## K3NaF4 (space group Pm-3m)
DFT-PBEsol results
remark: doubtful: the cell and its end members may not have kept one structure
ΔH<sub>mix</sub> relative to NaF (Fm-3m) and KF (Fm-3m): 47.18 meV/atom

## cubic ordered K<sub>0.25</sub>Na<sub>0.75</sub>F (space group Pm-3m, no. 221)
PET-MAD-S 1.6 (machine-learned potential) results
ΔH<sub>mix</sub> relative to NaF (Fm-3m) and KF (Fm-3m): 87.95 meV/atom